DFT results

Within r²SCAN, the (100) surface of Tl2Pd2O5 (P42/mmc) is found to have a vacuum work function of 5.8 eV. K<sub>2</sub>CoPt<sub>2</sub>S<sub>4</sub> (C2/m) was studied in HSE06 with independent particles, where its electronic contribution to the relative permittivity from HSE06 bands at the independent-particle level equals 5.75 and its HSE06 absorption coefficient at 248 nm equals 56.54 per μm. Within G0W0@r2SCAN, BNH<sub>2</sub> (Pmma) (start: r²SCAN) is found to have a minimum direct G0W0 band gap (r2SCAN starting point) of 5.55 eV and a smallest vertical gap minus band gap by single-shot GW on r2SCAN orbitals of 0.00 eV. Within r²SCAN, Pt<sub>2</sub>Ga<sub>2</sub>Al (P-3m1) is found to have a V/N of 16 Å^3/atom. Within r²SCAN, Sc<sub>3</sub>InTe<sub>6</sub> (R3) is found to have a V/N of 31 Å^3/atom. Ba<sub>4</sub>SrSn<sub>5</sub>O<sub>15</sub> (P4/mmm) was studied in r2SCAN+rVV10, where its V/N equals 14 Å^3/atom. NaCaTa<sub>2</sub>O<sub>6</sub> (Pmn2<sub>1</sub>) was studied in r²SCAN, where its optical transmission window width above the lowest-energy plasmon equals 3.14 eV, its energy width of the hyperbolic regime equals 0.00 eV, its C* (CIE L*C*h) equals 24, its CIE 1976 lightness (L*) equals 17, its a* (+ red, − green) equals 13 and its colour coordinate b* equals -21. Ag2CuTaTe4 (P-42m) was studied in HSE06, where its calculated electronic band gap equals 1.9 eV. Within HSE06, Ge3P4 (Pnma) is found to have a heat of formation of 0.0 eV atom⁻¹. Within r²SCAN, the (100) surface plane of Y<sub>2</sub>Sc<sub>2</sub>Te<sub>3</sub>Se<sub>2</sub>S<sub>2</sub> (P2/m) is found to have a surface energy per unit area of 0.4 J/m². The (113) surface of Mg2NiBeGe2 (P-4m2) (no spin) was studied in r²SCAN, where its vacuum work function equals 4.2 eV. half-Heusler MgAuSn (F-43m) was studied in r²SCAN, where its shear modulus equals 30 GPa and its elastic modulus (E) equals 80 GPa. AuAlO2 (R-3m) was studied in r²SCAN, where its shear modulus equals 78 GPa and its elastic modulus (E) equals 205 GPa. LaSe<sub>2</sub> (P4/nmm) was studied in r2SCAN, for the best-conducting or the mean polarisation, where its lowest plasmon energy for the electric field along the most conductive direction or averaged over directions equals 2.15 eV. Y<sub>4</sub>As<sub>3</sub> (R-3m) was studied in anisotropic Eliashberg theory in r2SCAN, where its T<sub>c</sub> (anisotropic Eliashberg, r2SCAN) equals 0.0 K. Within r²SCAN, the (112) surface of TaNi2B2 (I4/mmm) is found to have a vacuum work function of 4.9 eV. LaSbSiO<sub>6</sub> (P312) was studied in r²SCAN, where its shear modulus equals 70 GPa and its elastic modulus (E) equals 184 GPa. Within r2SCAN+U, the (001) surface of HgNiMn2O6 (C2/m) is found to have a surface energy per unit area of 0.7 J/m². NaMn2Ge2 (I4/mmm) was studied in r²SCAN, where its D<sub>calc</sub> equals 4.90 g/cm^3, its energy relative to competing phases equals 23 meV atom⁻¹, its atomisation energy per atom equals 3.23 eV atom⁻¹ and its density of states at the Fermi level equals 0.43 per eV per atom. Within r2SCAN+U+rVV10, Cu2(BF4)F3 (P-1) (remark: without LO-TO splitting) is found to have an ω<sub>max</sub>(Γ) of 1178 1/cm. DySb<sub>3</sub>Se<sub>6</sub> (P2<sub>1</sub>/m) was studied in r2SCAN+rVV10, where its D<sub>calc</sub> equals 6.18 g/cm^3 and its energy relative to competing phases equals 46 meV atom⁻¹. In the lab, CdIn2Se4 (tetragonal pseudocubic, P-42m) shows a density of 5.54 g/cm³. Within r2SCAN+rVV10, spinel CdIn<sub>2</sub>Se<sub>4</sub> (Fd-3m) is found to have a D<sub>calc</sub> of 5.92 g/cm^3, an energy relative to competing phases of -21 meV atom⁻¹ and an atomisation energy per atom of 3.20 eV atom⁻¹. Within r²SCAN, the (001) surface of Li5CaLaTe2 (P4/nmm) is found to have a vacuum work function of 3.3 eV. Experiment gives MgO (Fm-3m) a band gap of 7.8 eV (direct). Within HSE06, rock-salt MgO is found to have a calculated electronic band gap of 6.6 eV.